We ran a learned potential, on a structure that the potential relaxed and DFT didn't on scandium germanide (Sc3Ge) (R-3c, No. 167) and found that its volume by a learned potential, on a structure that it relaxed and DFT didn't is 24.95 Å³ per atom, its formation energy by a learned potential, on a structure that it relaxed and DFT didn't is -0.158 eV per atom and its energy above rivals by a learned potential, on a structure that it relaxed and DFT didn't is 434 meV per atom.
When BeIn2Al6SiN10 (P1, No. 1) is calculated with HSE06, the calculated least direct gap is 4.26 eV, the density is 4.38 g/cm³ and the energy above competing phases is 70 meV/atom.
When ZnScInSe4 (Imma) is calculated with r²SCAN+rVV10, the calculated band gap is 1.00 eV.
When zinc ruthenium oxide (Zn2Ru2O5) (Cmc21, No. 36) is calculated with r2SCAN (remark: the magnetic order is undecided), the magnetic moment is 0.00 μB/atom.
When RbSr2AsI2 (C2/m, No. 12) is calculated with r2SCAN, the magnetic moment is 0.00 μB/atom.
We ran r2SCAN on aluminum germanide (AlGe4) (Pmm2, No. 25) and found that its density is 4.68 g/cm³, its energy above competing phases is 60 meV/atom, its cohesive energy is 3.76 eV/atom and its states at Fermi level is 0.17 per eV per atom.
We ran HSE06 on thallium copper fluoride (Tl2CuF6) (I-4m2, No. 119) and found that its formation energy is -1.83 eV/atom.
We ran r²SCAN+DMFT at 600 K with a fixed double counting on titanium manganese nitride (Ti3Mn2N) (R32, No. 155) (double counting: fixed, bands: r2scan, kelvin: 600) and found that its magnetic ions' share of the states at the poorer edge of the gap by DMFT, taken as 0 if there is no gap or a wide band sets it is 0.00 %.
When the (01-12) face of double perovskite Sr2CrOsO6 (R-3, No. 148) is calculated with r²SCAN+U, the surface energy is 1.63 J/m2.
When the (10-10) face of scandium vanadium rhenium carbide (ScV2Re3C4) (P63/mmc, No. 194) is calculated with r2SCAN, the surface energy is 2.49 J/m2.
We ran r²SCAN+rVV10 on Sb5B22N22H2Br7F2 (P1, No. 1) and found that its magnetic moment is 0.00 μB/atom.
When calcium ruthenium selenide (CaRu2Se5) (Pmmn, No. 59) is calculated with r2SCAN, the magnetic moment is 0.00 μB/atom.
When lanthanum palladium silicide (LaPd6Si3) (P-6m2, No. 187) is calculated with r2SCAN, the density is 8.72 g/cm³, the energy above competing phases is 121 meV/atom, the cohesive energy is 4.95 eV/atom and the states at Fermi level is 0.43 per eV per atom.
When iron platinum hydride (Fe2PtH) (I4mm, No. 107) is calculated with r2SCAN, the bulk modulus is 195 GPa.
When the (310) face of cobalt silicide (Co3Si) (I-4, No. 82) is calculated with r2SCAN, the surface energy is 2.15 J/m2.
We ran r2SCAN on BaSr2Mn4Hg2As4 (I4/mmm, No. 139) and found that its formation energy is -0.84 eV/atom.